Computed values

Hf2V3Pt (R-3m)
functional: MACE-MPA-0 (machine-learned potential)
softest optical mode frequency at q = 0 (negative if unstable): 77.96 cm^-1

SnPb$_{5}$S$_{6}$ (P$\bar{3}$1m, no. 162)
functional: PBEsol
softest optical mode frequency at q = 0 (negative if unstable): -78.19 cm^-1

SiGe (I2$_{1}$2$_{1}$2$_{1}$, no. 24)
functional: PBEsol
softest optical mode frequency at q = 0 (negative if unstable): 93.64 cm^-1
directionally averaged lattice thermal conductivity κ$_{L}$ at 300 K: 32.48 W/mK
isotropic average of the lattice thermal conductivity tensor at 300 K in the absence of isotopic disorder: 36.29 W/mK

SiGe7 (P-4m2)
functional: LDA
softest optical mode frequency at q = 0 (negative if unstable): 68.69 cm^-1

rhombohedral BaSrSe2O6 (R-3, rhombohedral), +1.5% strain applied along the [1-100] axis
functional: PBEsol
softest optical mode frequency at q = 0 (negative if unstable): 75.80 cm^-1
mean high-frequency relative permittivity: 3.308
long-wavelength index of refraction (isotropic average): 1.819

Nb2B (R-3m), on the lattice of Zr2B
functional: PBEsol
softest optical mode frequency at q = 0 (negative if unstable): -85.44 cm^-1

InPd (P6$_{3}$/mmc, no. 194), using the InCu cell parameters
functional: PBEsol
softest optical mode frequency at q = 0 (negative if unstable): 104.3 cm^-1

Y3PdAg2 (P4/mmm), at 0.5 GPa
functional: PET-MAD-S 1.6 (machine-learned potential)
softest optical mode frequency at q = 0 (negative if unstable): 56.21 cm^-1

Zn$_{2}$As$_{2}$O$_{7}$ (zinc pyroarsenate) (C2/c, no. 15)
functional: PBEsol
softest optical mode frequency at q = 0 (negative if unstable): 73.76 cm^-1
mean high-frequency relative permittivity: 3.731
long-wavelength index of refraction (isotropic average): 1.931

Zn$_{2}$TiGeO$_{6}$ (R3, no. 146)
functional: HSE06
softest optical mode frequency at q = 0 (negative if unstable): 110.7 cm^-1

CdI2-type silicon disulfide, uniaxially strained by -1% along [11$\bar{2}$0]
functional: BEEF-vdW
softest optical mode frequency at q = 0 (negative if unstable): 225.0 cm^-1

IrAgCu$_{3}$ (Cm, no. 8), (001) plane strained biaxially by +3.6%
functional: PET-OMAD-S (machine-learned potential)
softest optical mode frequency at q = 0 (negative if unstable): 51.32 cm^-1

Al2TeSSe (Cc), on the lattice of Ga2TeSSe
functional: r2SCAN
softest optical mode frequency at q = 0 (negative if unstable): 54.52 cm^-1
mean high-frequency relative permittivity: 4.923
long-wavelength index of refraction (isotropic average): 2.219

Sc$_{2}$BiAsO$_{6}$ (R3m, no. 160)
functional: r2SCAN+D3(BJ)
softest optical mode frequency at q = 0 (negative if unstable): 39.15 cm^-1
mean high-frequency relative permittivity: 4.216
long-wavelength index of refraction (isotropic average): 2.053
extraordinary minus ordinary refractive index: -0.085

AuAgCl$_{6}$ (R$\bar{3}$, no. 148), (0001) biaxial strain, ε$_{∥}$ = -1.5%, ε$_{⊥}$ = 0
functional: N12
softest optical mode frequency at q = 0 (negative if unstable): 71.48 cm^-1

Mg$_{3}$Zn$_{5}$S$_{5}$Se$_{3}$ (P3m1, no. 156)
functional: PBEsol
softest optical mode frequency at q = 0 (negative if unstable): 27.39 cm^-1
mean high-frequency relative permittivity: 5.735
long-wavelength index of refraction (isotropic average): 2.395
extraordinary minus ordinary refractive index: -0.069

V2MoCu (P4/mmm)
functional: MACE-MPA-0 (machine-learned potential)
softest optical mode frequency at q = 0 (negative if unstable): 136.6 cm^-1

D022 TaAl3 (I4/mmm), -1% biaxial strain in the (001) plane
functional: HSE06
softest optical mode frequency at q = 0 (negative if unstable): 166.7 cm^-1

Ca$_{2}$Cu$_{2}$AsSb (P$\bar{6}$m2, no. 187), (10$\bar{1}$0) plane strained biaxially by +2.4%
functional: PBEsol
softest optical mode frequency at q = 0 (negative if unstable): 57.95 cm^-1

Mg$_{4}$ZnCdS$_{6}$ (C2/m, no. 12)
functional: PBEsol
softest optical mode frequency at q = 0 (negative if unstable): 70.79 cm^-1
mean high-frequency relative permittivity: 6.608
long-wavelength index of refraction (isotropic average): 2.571

V$_{6}$RhSi (Pm$\bar{3}$, no. 200)
functional: PBEsol
softest optical mode frequency at q = 0 (negative if unstable): 168.4 cm^-1

K$_{2}$CdSiSe$_{4}$ (I$\bar{4}$2m, no. 121)
functional: PBEsol
softest optical mode frequency at q = 0 (negative if unstable): 34.74 cm^-1
mean high-frequency relative permittivity: 4.854
long-wavelength index of refraction (isotropic average): 2.203

Ba$_{3}$Sr$_{3}$P$_{3}$ICl$_{2}$ (Cm, no. 8), (001) plane strained biaxially by -2.4%
functional: r2SCAN
softest optical mode frequency at q = 0 (negative if unstable): 60.45 cm^-1

Hf2PtSe3STe2 (Cm), +3% biaxial strain in the (001) plane, other dimensions held
functional: SevenNet-l3i5+D3(BJ) (machine-learned potential)
softest optical mode frequency at q = 0 (negative if unstable): 38.69 cm^-1

BaCa3Te4 (P4/mmm)
functional: LDA
softest optical mode frequency at q = 0 (negative if unstable): 33.51 cm^-1

Hf$_{2}$CrIn (P4/mmm, no. 123)
functional: PET-OMat-S (machine-learned potential)
softest optical mode frequency at q = 0 (negative if unstable): 75.07 cm^-1

MgHg$_{6}$Se$_{5}$Te$_{2}$ (R3m, no. 160)
functional: MACE-MPA-0 (machine-learned potential)
softest optical mode frequency at q = 0 (negative if unstable): 14.97 cm^-1

Mg$_{3}$PI$_{3}$ (Pm, no. 6)
functional: r2SCAN
softest optical mode frequency at q = 0 (negative if unstable): 31.74 cm^-1
mean high-frequency relative permittivity: 3.995
long-wavelength index of refraction (isotropic average): 1.999

Al$_{8}$NP$_{7}$ (P$\bar{4}$m2, no. 115)
functional: PET-OMat-S (machine-learned potential)
softest optical mode frequency at q = 0 (negative if unstable): 121.0 cm^-1
directionally averaged lattice thermal conductivity κ$_{L}$ at 300 K: 40.50 W/mK
κ$_{lat}$ ⊥ c at 300 K: 41.38 W/mK
lattice thermal conductivity in the c direction at 300 K: 38.75 W/mK
isotropic average of the lattice thermal conductivity tensor at 300 K in the absence of isotopic disorder: 40.50 W/mK

LaYSc$_{2}$Au$_{4}$Si$_{4}$ (C2/m, no. 12)
functional: r2SCAN
softest optical mode frequency at q = 0 (negative if unstable): -104.5 cm^-1

HfTiRu$_{2}$ (Fm$\bar{3}$m, no. 225)
functional: HSE06
softest optical mode frequency at q = 0 (negative if unstable): 182.0 cm^-1

Al$_{6}$P$_{3}$AsSb$_{2}$ (P3m1, no. 156), uniaxially strained by +1% along [0001]
functional: r2SCAN
softest optical mode frequency at q = 0 (negative if unstable): 41.53 cm^-1
directionally averaged lattice thermal conductivity κ$_{L}$ at 300 K: 26.22 W/mK
κ$_{lat}$ ⊥ c at 300 K: 33.90 W/mK
isotropic average of the lattice thermal conductivity tensor at 300 K in the absence of isotopic disorder: 26.44 W/mK